Formula & Space group & observed & Theory & Result \\
\hline
thallium monobromide (TlBr) & R$\bar{3}$ & TlBr (CsCl type, Pm-3m): density 7.56 g/cm³; TlBr (Pm-3m): cohesive energy 111.5 kcal/mol (experimental atomization energy per formula unit) & r²SCAN+rVV10 & density 6.87 g/cm3; decomposition energy (negative if stable) 42 meV atom⁻¹; atomization energy per atom 2.83 eV per atom \\
CoIr$_4$Al$_5$ & R$\bar{3}$m & - & r2SCAN & density 12.16 g/cm3; decomposition energy (negative if stable) -4 meV atom⁻¹; atomization energy per atom 6.07 eV per atom; density of states at the Fermi energy 0.29 per eV per atom \\
Li5Yb2BiSb2 & I4mm & - & r²SCAN+rVV10 & density 6.39 g/cm3; decomposition energy (negative if stable) 30 meV atom⁻¹; atomization energy per atom 2.93 eV per atom; density of states at the Fermi energy 0.12 per eV per atom \\
LaY$_2$C & R$\bar{3}$m & - & PBE & density 5.11 g/cm3; decomposition energy (negative if stable) 55 meV atom⁻¹; atomization energy per atom 5.30 eV per atom; density of states at the Fermi energy 1.03 per eV per atom \\